DFT results

PBE gives orthorhombic SnPb2SiGe4 (space group Amm2) ((010) in-plane biaxial strain of -0.75%) an atomic volume of 29.1 Å³ per atom.
PBE gives tetragonal Sr2NiOsO6 (space group P4/mmm) an atomic volume of 12.3 Å³ per atom.
PBEsol predicts that monoclinic ordered Ge0.25Si0.75C (space group Pm) has an atomic volume of 14.6 Å³ per atom.
r²SCAN+rVV10 predicts that KLaRu2O6 (space group Amm2) (+4.5% biaxial strain in the (001) plane) has an atomic volume of 12.6 Å³ per atom.
PBEsol gives Ga2AlN3 (space group Immm) (-1% uniaxial strain along [100]) an atomic volume of 9.0 Å³ per atom.
SevenNet-l3i5 (machine-learned potential) gives Ta2NbVO10 (space group Pm) (+1.5% uniaxial strain along [001]) an atomic volume of 14.0 Å³ per atom.
PET-MAD-S 1.6 (machine-learned potential) gives tetragonal ordered Hf0.5Ti0.5S2 (space group P-4m2) (at 4 gigapascals) an atomic volume of 18.9 Å³ per atom.
PET-MAD-S 1.6 (machine-learned potential) predicts that tetragonal BaIrAgIn2 (space group I4mm) (under uniaxial strain of +1% in the [110] direction) has an atomic volume of 25.2 Å³ per atom.
PBE predicts that YErFeSe4 (space group Cmc21) has an atomic volume of 23.7 Å³ per atom.
PET-OMat-S (machine-learned potential) predicts that tetragonal Cr2CoPd (space group P4/mmm) has an atomic volume of 12.2 Å³ per atom.
PET-MAD-S 1.6 (machine-learned potential) gives rhombohedral ordered ZnS0.8Se0.2 (space group R3m) an atomic volume of 20.2 Å³ per atom.
PBEsol gives orthorhombic Mo2Pt3Pd (space group Pmm2) an atomic volume of 14.8 Å³ per atom.